Formula, Symmetry, Case, Method, Result, experiment
Cr4OF14, "C2/m, #12", -, r²SCAN+U+rVV10, density 3.74 g/cm³; energy above competing phases 83 meV/atom, -
Ti3SnN, "Pm-3m, #221", -, r2SCAN, density 6.17 g/cm³; energy above competing phases 96 meV/atom; cohesive energy 5.40 eV/atom; states at Fermi level 0.74 per eV per atom, -
La2Co3Ru, "R-3m, #166", no spin, r2SCAN, density 9.33 g/cm³; cohesive energy 4.60 eV/atom; states at Fermi level 1.202 per eV per atom, -
Ti2NbAl2, "Pnma, #62", -, r2SCAN, density 4.89 g/cm³; energy above competing phases 26 meV/atom; cohesive energy 4.97 eV/atom; states at Fermi level 0.45 per eV per atom, -
Ba2SrPb2Sn4, P-3m1, -, r²SCAN+rVV10, density 6.61 g/cm³; energy above competing phases 21 meV/atom; cohesive energy 3.59 eV/atom; states at Fermi level 0.04 per eV per atom, -
C15b MgCu4Sn, -, -, r2SCAN, density 7.73 g/cm³; energy above competing phases -23 meV/atom; cohesive energy 3.54 eV/atom; states at Fermi level 0.14 per eV per atom, -
Cu2HgSn2O4, P1, -, r²SCAN+rVV10, density 8.63 g/cm³; energy above competing phases 60 meV/atom; cohesive energy 4.28 eV/atom; states at Fermi level 0.08 per eV per atom, -
MnO, "R-3m, #166", -, r²SCAN+U, density 5.36 g/cm³; energy above competing phases 38 meV/atom, MnO (Fm-3m): density = 5.46 g/cm³ (298 K)
V3Fe5Zn2, "P4mm, #99", -, r2SCAN, density 7.27 g/cm³; energy above competing phases 59 meV/atom; cohesive energy 4.09 eV/atom; states at Fermi level 0.53 per eV per atom, -
Y3Rh2Sb3, "R3m, #160", -, r2SCAN, density 7.33 g/cm³; cohesive energy 5.00 eV/atom; states at Fermi level 0.557 per eV per atom, -
NiRhTe4, "P21/c, #14", -, r2SCAN, density 8.21 g/cm³; energy above competing phases 44 meV/atom; cohesive energy 3.50 eV/atom; states at Fermi level 0.49 per eV per atom, -
Bi2Sb3P3, "P4/mmm, #123", -, r²SCAN+rVV10, density 7.18 g/cm³; energy above competing phases 313 meV/atom; cohesive energy 2.71 eV/atom; states at Fermi level 0.41 per eV per atom, -